Simulation summary

| compound | case | theory | remark | shortest bond from adsorbate H to surface Zn [Å] | largest change in Si-H bond length on adsorption [Å] | largest change in Si-C bond length on adsorption [Å] |
|---|---|---|---|---|---|---|
| SiHMe3 adsorbed on bare amorphous InGaZnO4 | adsorbed without dissociation, 0.86/nm² | r²SCAN+rVV10 | one small patch, and a learned potential made the glass; at best metastable, as a reacted form is lower in r2SCAN+rVV10 | 1.74 | 0.067 | -0.015 |